DFT results

HfSnO4 (Cmmm), niobium atom occupying a hafnium lattice site (NbHf), optimal growth conditions for forming the defect
functional: r2SCAN with HSE06 band edges
remark: further charges may be stable
defect formation energy with EF halfway between the VBM and CBM: -0.96 eV

PtC8H12S4 (P-1)
functional: r2SCAN+rVV10 shifted to the HSE06 gap
real part of the complex refractive index at 589 nm: 1.34

MoOF2 (Immm)
functional: r2SCAN
average spin moment per Mo atom including induced moments: 1.99 μ_B

Mg2VN3 (Cmc21)
functional: r2SCAN
electron polaron effective mass: 2.1 m₀
m_pol (holes): 2.5 m₀

STO (R-3c), cobalt atom occupying a titanium lattice site (CoTi)
functional: r2SCAN with HSE06 band edges
remark: further charges may be stable; By its imaginary polar vibration the perfect crystal would distort at 0 K, and these numbers are for the undistorted form
classical barrier for nonradiative electron capture in the 0 charge state: 0.65 eV

Yb3Si5 on ZnSe(001)
functional: r2SCAN
interfacial energy per unit area (γ_int): -0.77 J m⁻²

PbBi2Te4 on Bi2Te3
functional: r2SCAN+rVV10 with HSE06 band edges
conduction-band offset (PbBi2Te4 minus Bi2Te3): 0.051 eV

Ca2PtGe (Amm2)
functional: r2SCAN
EFG tensor eigenvalue Vzz for Pt: -39.2 ×10²¹ V/m²
asymmetry parameter η of the Pt EFG tensor: 0.00
asymmetry parameter η of the Ge EFG tensor: 0.51

hR3-calcium disilicide
functional: HSE06 + spin-orbit coupling
thermoelectric power of the undoped crystal at 300 K: -27 μV K⁻¹
thermoelectric power of the undoped crystal at 600 K: -46 μV K⁻¹
thermoelectric power of the undoped crystal at 900 K: -55 μV K⁻¹

FeCo2AlC (P4/mmm)
functional: r2SCAN + spin-orbit coupling
cobalt orbital moment m_orb for S ∥ c: 0.017 μ_B
μ_orb of Fe (spins ∥ [1 −1 0]): 0.026 μ_B

Tm4O4(BO3)Cl (P21/c), europium atom occupying a thulium lattice site (EuTm), 4e (0.32, 0.61, 0.78), under optimal growth conditions for forming this defect
functional: r2SCAN with HSE06 band edges
defect formation energy at the valence band maximum (q = +1): -0.42 eV
defect formation energy at the valence band maximum (q = 0): 0.26 eV

HgPdP2O7 (C2/c), 300 K
functional: r2SCAN
lattice thermal conductivity: 1.8 W m⁻¹ K⁻¹
κ_lat without phonon-isotope scattering: 1.8 W m⁻¹ K⁻¹
lattice thermal conductivity at a grain size of 100 nm: 1.6 W m⁻¹ K⁻¹
thermal diffusivity due to phonons: 0.92 mm²/s
heat-capacity-weighted relative anharmonic linewidth (% of phonon frequency): 2.5

Fm-3m PbSe(110) on I41/a NbO2(100)
functional: r2SCAN+rVV10 with HSE06 band edges
remark: this method missed its lab check
conduction-band offset (PbSe minus NbO2): -1.21 eV

Sr4AgAu (P4/mmm)
functional: r2SCAN
transport spin polarization: -24 %

Ba5TaN4F2 (Amm2)
functional: r2SCAN
mean atomic volume: 21.8 Å^3/atom

monoclinic zirconium dioxide, calcium-nitrogen pair (CaZr–NO)
functional: HSE06
remark: the host may rearrange around Ca_Zr–N_O(0); the host may rearrange around Ca_Zr(0)
complex binding energy for neutral defects (> 0 is attractive): 2.67 eV

rubidium hexafluoronickelate(IV) (Fm-3m), p-type conduction
functional: HSE06 + spin-orbit coupling
remark: The holes are so heavy that they may hop rather than move in bands, which the calculation assumes
Seebeck coefficient at 300 K and a carrier concentration of 1e+18 cm⁻³: 866 μV K⁻¹
Seebeck coefficient at 300 K and a carrier concentration of 1e+19 cm⁻³: 668 μV K⁻¹
Seebeck coefficient at 300 K and a carrier concentration of 1e+20 cm⁻³: 469 μV K⁻¹
Seebeck coefficient at 300 K and a carrier concentration of 1e+21 cm⁻³: 270 μV K⁻¹

CeThIr2P2 (P-3m1)
functional: r2SCAN
absolute value of eQV_zz/h at the iridium nucleus: 851 MHz
max. NQR freq. (Ir): 426 MHz
asymmetry parameter η of the P EFG tensor: 0.05

Sc3Ga5O12 (Ia-3d), missing oxygen atom (VO), optimal growth conditions for forming the defect
functional: r2SCAN with HSE06 band edges
remark: further charges may be stable
defect formation energy with EF halfway between the VBM and CBM: 0.03 eV

film of TiN(001) on Si3N4(10−10) (α-silicon nitride structure)
functional: r2SCAN+rVV10 with HSE06 band edges
Schottky barrier Φn: 3.29 eV

antifluorite sodium selenide (Fm-3m), nitrogen atom occupying a selenium lattice site (NSe)
functional: r2SCAN+rVV10 with HSE06 band edges
(+3/+2) thermodynamic transition level above the valence band edge: 0.12 eV
(+3/+2) thermodynamic transition level below the conduction band edge: 2.92 eV

NiGeSe3 (C2/m)
functional: r2SCAN+rVV10 and r2SCAN
m_pol (holes): 1.4 m₀

tellurantimony (antimony(III) telluride), conduction electrons
functional: HSE06 + spin-orbit coupling
Seebeck coefficient at 600 K and a carrier concentration of 1e+18 cm⁻³: -21 μV K⁻¹

La2CoGa2 (P-1)
functional: r2SCAN
net magnetic moment μ: 0.16 μB/atom